DFT-r2SCAN run on chalcostibite CuSbS2 (Pnma), V substituting for Cu, 1 in 8 finished: lattice constant a = 6.157 Å, lattice constant b = 3.792 Å, lattice constant c = 14.43 Å, mean distance from the doped site to its 4 nearest neighbours = 2.349 Å, change in volume per atom = 0.244 %
rVV10 run on ordered PbS0.75Se0.25 (Pmm2, no. 25), neutral Se_S (site 1 of 2), 32-atom cell finished: mean outward shift of the defect site's first shell of neighbours = 0.048 Å, largest shift of a host atom = 0.056 Å
DFT-r2SCAN run on ScMnFeB2 (I-4m2, no. 119), neutral V_B, 25-atom cell finished: density of states within about 0.4 eV of the Fermi level = 0.473 states/eV per atom, spin polarisation near the Fermi level = 6.61 %, net spin moment of the cell = 18.04 μB, largest spin moment on one atom = 2.489 μB
MVS run on MnFe3Pt (Fmm2, no. 42) (remark: doubtful: the cells may differ in a second way, such as a distortion that only some of them made, so their differences needn't come from the stated change) finished: net magnetic moment = 2.5 μB per atom
DFT-r2SCAN run on zinc-blende MgSe, Te_Mg, 1 in 27 finished: substitution energy = 4.5 eV
DFT-PBEsol run on HfZrB4 (P6/mmm), (11-20) surface, 4.7 Å film finished: work function = 4.1 eV
DFT-PBEsol run on Ni2AuZn (P4/mmm), Cu substituting for Zn, 1 in 8 finished: lattice constant a = 3.741 Å, lattice constant c = 3.601 Å, mean distance from the doped site to its 12 nearest neighbours = 2.601 Å, change in volume per atom = -0.345 %
vdW-DF3-opt1 run on Pd5Al2 (P-1, no. 2), neutral V_Al, 28-atom cell, Al-rich (remark: doubtful: it includes the strain energy of another functional's geometry) finished: formation energy = 3.2 eV